## In₂K₃Br₅ (No. 139)
DFT-PBEsol results
enthalpy of formation: -1.39 eV/atom

## PtCoNi2Ge4 (Pm)
DFT-PBEsol results
enthalpy of formation: -0.41 eV/atom